Task: estimate the PBEsol result for Al₃Sn in Pm3̄n (remark: without LO-TO splitting).
Answer: highest phonon wavenumber at q = 0 (without LO–TO splitting) 340 cm⁻¹

Task: estimate the PBE result for Sr₂Zr₂P₃Cl₃ in Amm2 (under an applied pressure of 2 GPa).
Answer: mean atomic volume 24 A^3/atom

Q: What does r2SCAN give for HfTa₃O₈ in P4/mmm (remark: doubtful)?
A: The electronic DOS in a window of about ±0.4 eV centered on the Fermi energy is 0.717 states/eV per atom.

Q: What does SevenNet-l3i5 (machine-learned potential) give for LaPt₅ in P6/mmm (under biaxial strain of +1.5% in the (0001) plane)?
A: The E_strain is 6.820 meV/atom and the avg. in-plane stress (+ = tension) is 3.685 GPa.

Task: estimate the LDA result for Sn₃ZnO₄ in Fmm2.
Answer: E − E(Pmm2 order, 35% unlike pairs) -11.88 meV/atom

Task: estimate the LDA (VWN) result for InPtZn in Imma.
Answer: electronic DOS in a window of about ±0.2 eV centered on the Fermi energy 0.333 states/eV per atom

Task: estimate the LDA result for ZrCoBi in F-43m (+4.5% biaxial strain in the (110) plane) (remark: doubtful).
Answer: electron band mass 1.52 m0

Q: What does rev-vdW-DF2 give for WReS₄ in P3̄m1?
A: The mean atomic volume is 18 A^3/atom.